DFT results

crystal  case  method  remark  polycrystalline bulk modulus in the Hill approximation [GPa]  arithmetic mean of the Voigt and Reuss shear moduli [GPa]
polar Pca2₁ phase of HfO₂ with 12.5 cat.% In and 12.5 cat.% Ta  stress-free, Hf₂₄In₄Ta₄O₆₄ SQS supercell, one configuration  r²SCAN+rVV10  not checked against measurements  210  112
polar Pca2₁ phase of ZrO₂ with 3.12 cat.% Ca and 6.25 cat.% Nb  stress-free, Zr₂₉Nb₂CaO₆₄ SQS supercell, one configuration  DFT-LDA  not checked against measurements  218  107
vacancy-compensated Y-doped Pca2₁ ZrO₂, Y on 12.5% of cation sites and vacancies on 3.12% of O sites  stress-free, Zr₂₈Y₄O₆₂ SQS supercell, one configuration  r²SCAN  not checked against measurements; a more distorted form of the stress-free polar phase is lower  200  89
Si-doped t-Hf₀.₅Zr₀.₅O₂ (P42/nmc, 3.12% Si on cation sites)  stress-free, Zr₁₆Hf₁₅SiO₆₄ SQS supercell, one configuration  r²SCAN+rVV10  not checked against measurements  146  39
polar Pca2₁ phase of HfO₂ with 6.25 cat.% Ca and 6.25 cat.% Mo  stress-free, Hf₂₈Ca₂Mo₂O₆₄ SQS supercell, one configuration  HSE  not checked against measurements  170  99
Pca2₁ HfO₂ with Si on 6.25% of cation sites, the dopants filling neighbouring cation planes one after another along b  relaxed lattice, Hf₃₀Si₂O₆₄ simulation cell  DFT-LDA  not checked against measurements; uncertain, as one strain is very soft  223  100
tetragonal (P42/nmc) Hf0.5Zr0.5O2 with N on 1.56% of the anion sites and F on 1.56% of the anion sites  stress-free, Hf₁₆Zr₁₆O₆₂NF SQS supercell, one configuration  r²SCAN+rVV10  not checked against measurements  188  57
monoclinic (P21/c) HfO₂ with Sc on 12.5% of cation sites and F on 6.25% of anion sites  stress-free, Hf₂₈Sc₄O₆₀F₄ SQS supercell, one configuration  r²SCAN+rVV10  not checked against measurements  202  99
Sc-substituted polar orthorhombic ZrO₂ with Sc on 6.25% of cation sites, having compensating vacancies on 1.56% and uncompensated vacancies on 3.12% of its O sites  stress-free, Zr₃₀Sc₂O₆₁ SQS supercell, one configuration  DFT-LDA  not checked against measurements  212  98
polar orthorhombic (Pca21) ZrO2 with Ga on 6.25% of the cation sites and Ta on 6.25% of the cation sites  stress-free, one quasi-random Zr28Ga2Ta2O64 cell  HSE  not checked against measurements  180  96
polar orthorhombic (Pca21) HfO2 with Al on 6.25% of the cation sites, Ce on 3.12% of the cation sites and compensating vacancies on 1.56% of the O sites  stress-free, one quasi-random Hf29Al2CeO63 cell  r²SCAN+rVV10  not checked against measurements  212  103
cerium-doped ZrO₂ in the polar Pca2_1 phase, Ce on 3.12% of cation sites  stress-free, Zr₃₁CeO₆₄ SQS supercell, one configuration  r²SCAN+rVV10  not checked against measurements  210  107
P21/c ZrO₂ with 6.25% of the cations replaced by B, charge-balanced by O vacancies at 1.56% site concentration  stress-free, Zr₃₀B₂O₆₃ SQS supercell, one configuration  r²SCAN+rVV10  not checked against measurements  201  88
tin-doped Hf₀.₅Zr₀.₅O₂ in the polar Pca2_1 phase, Sn on 6.25% of cation sites  stress-free, Hf₁₅Zr₁₅Sn₂O₆₄ SQS supercell, one configuration  r²SCAN+rVV10  not checked against measurements  205  112
polar orthorhombic HfO₂ (space group Pca2_1) with 6.25% of the cations replaced by V and 3.12% of the anions replaced by N  stress-free, Hf₃₀V₂O₆₂N₂ SQS supercell, one configuration  HSE  not checked against measurements  189  105
vacancy-compensated Fe-doped Pca2₁ HfO₂, Fe on 18.8% of cation sites and vacancies on 4.69% of O sites  stress-free, Hf₂₆Fe₆O₆₁ SQS supercell, one configuration  GGA-PBEsol  not checked against measurements; the gap is narrow, which makes responses unsure  168  78
vacancy-compensated Mn-doped Pca2₁ HfO₂, Mn on 6.25% of cation sites and vacancies on 3.12% of O sites  stress-free, Hf₃₀Mn₂O₆₂ SQS supercell, one configuration  r²SCAN+rVV10  not checked against measurements  213  105
tetragonal (P42/nmc) HfO₂ with uncompensated O vacancies on 3.12% of the O sites  relaxed lattice, Hf₃₂O₆₂ simulation cell  r²SCAN+rVV10  not checked against measurements  205  68
tetragonal HfO₂ in P42/nmc with Y at 6.25% and Ti at 3.12% of the cation sites and O vacancies at 1.56% of the O sites for charge neutrality  stress-free, Hf₂₉Y₂TiO₆₃ SQS supercell, one configuration  r²SCAN+rVV10  not checked against measurements  201  60
polar Pca2₁ phase of ZrO₂ with 3.12 cat.% Ba and 6.25 cat.% Nb  stress-free, Zr₂₉Nb₂BaO₆₄ SQS supercell, one configuration  HSE  not checked against measurements  180  98
vacancy-compensated Be-doped Pca2₁ ZrO₂, Be on 3.12% of cation sites and vacancies on 1.56% of O sites  stress-free, Zr₃₁BeO₆₃ SQS supercell, one configuration  r²SCAN  not checked against measurements; uncertain, as one strain is very soft  189  94
tetragonal Hf₀.₅Zr₀.₅O₂ in P42/nmc with Al at 6.25% and Ge at 3.12% of the cation sites and O vacancies at 1.56% of the O sites for charge neutrality  stress-free, Zr₁₅Hf₁₄Al₂GeO₆₃ SQS supercell, one configuration  r²SCAN+rVV10  not checked against measurements; the tetragonal cell is distorted, and is tetragonal only on average  207  77
HfO₂ in the polar orthorhombic (Pca2₁) phase with anion-site N (9.38%) and compensating vacancies on 4.69% of the O sites  relaxed lattice, Hf₃₂O₅₅N₆ simulation cell  GGA-PBEsol  not checked against measurements  222  97
tetragonal (P42/nmc) HfO2 with Ce on 6.25% of the cation sites  stress-free, one quasi-random Hf30Ce2O64 cell  r²SCAN+rVV10  not checked against measurements  204  71